With HSE06 on r2SCAN geometries, we obtain for an O atom (bonded to 3 In and 1 Ga at 1.90 to 2.56 Å) in amorphous InGaZnO4 (cooled at 270 K/ps) (defect-free, quenched sample 2) (remark: such values missed their lab check; a learned potential made the glass) a quadrupole coupling C_Q of ¹⁷O of 3.73 MHz.